| Compound | Space group | Method | Result |
|---|---|---|---|
| AgBi2Se4 | C2/m | r²SCAN+rVV10 | interband ε2 (3 eV) 19; interband ε2 (5 eV) 6.9 |
| Ti3NbSn2C2 | P3m1 | DFT (r2SCAN) | interband ε2 (0.5 eV) 38; interband ε2 (0.75 eV) 45; interband ε2 (1 eV) 31; interband ε2 (1.25 eV) 20; interband ε2 (1.5 eV) 18; interband ε2 (2 eV) 15 |